r²SCAN gives an O atom (bonded to 1 In and 2 Ga; 2.62 Å from the defect) at an O vacancy (charge +2; the missing O was bonded to 1 In and 2 Ga; nearest metals Ga at 2.2 Å, In at 2.5 Å, Ga at 2.7 Å, Ga at 3.2 Å and In at 3.7 Å) in amorphous InGaZnO4 (cooled at 3 K/ps) (remark: not checked against measurements; a learned potential made the glass; includes a lasting rearrangement of the glass; without the cell's charged background, about 0.2 eV higher per unit of positive charge; with the core hole its sign may differ) an initial-state O 1s binding-energy shift (relative to its element's mean in the defect-free film) of 0.62 eV and an initial-state O 1s binding-energy shift (relative to the same atom without the defect) of 0.49 eV.
r²SCAN predicts that an O atom (bonded to 2 In, 1 Ga and 1 Zn; 2.79 Å from the defect) at an O vacancy holding one H (charge -1; as H on metal; the missing O was bonded to 1 Ga and 2 Zn; nearest metals In at 1.6 Å, In at 1.8 Å, Zn at 1.9 Å, Zn at 3.5 Å and In at 3.6 Å) in In-Ga-Zn oxide (amorphous, 5:1:3 metal atomic ratio) (remark: not checked against measurements; a learned potential made the glass; it may ionize in a larger cell; metals trap two of the electrons, and in HSE06 such forms are almost never as stable as charge +1; without the cell's charged background, about 0.2 eV higher per unit of positive charge; with the core hole its sign may differ) has an initial-state O 1s binding-energy shift (relative to its element's mean in the defect-free film) of -0.01 eV and an initial-state O 1s binding-energy shift (relative to the same atom without the defect) of 0.03 eV.
r²SCAN gives an O atom (bonded to 4 Zn; 2.83 Å from the defect) at an O vacancy holding one H (charge -1; as H on metal; the missing O was bonded to 1 In and 3 Zn; nearest metals Zn at 1.5 Å, Zn at 1.8 Å, In at 2.0 Å, Zn at 2.5 Å and Zn at 3.1 Å) in amorphous In-Zn-O with In:Zn = 1:3 (remark: not checked against measurements; a learned potential made the glass; it may ionize in a larger cell; metals trap two of the electrons, and in HSE06 such forms are almost never as stable as charge +1; without the cell's charged background, about 0.2 eV higher per unit of positive charge; with the core hole its sign may differ) an initial-state O 1s binding-energy shift (relative to its element's mean in the defect-free film) of 0.02 eV and an initial-state O 1s binding-energy shift (relative to the same atom without the defect) of -0.08 eV.
r²SCAN predicts that an O atom (bonded to 1 In, 1 Ga and 1 Zn; 3.88 Å from the defect) at interstitial H (charge +1; as a hydroxyl; nearest metals Ga at 2.4 Å, In at 2.6 Å, In at 2.7 Å, In at 2.9 Å and In at 3.0 Å) in In-Ga-Zn oxide (amorphous, 1:2:1 metal atomic ratio) (remark: not checked against measurements; a learned potential made the glass; without the cell's charged background, about 0.2 eV higher per unit of positive charge; with the core hole its sign may differ) has an initial-state O 1s binding-energy shift (relative to its element's mean in the defect-free film) of -0.15 eV and an initial-state O 1s binding-energy shift (relative to the same atom without the defect) of 0.00 eV.